When K3AgZn2Se4 in Cm is calculated with r2SCAN+rVV10+SOC, the V/N is 26.7 A^3/atom.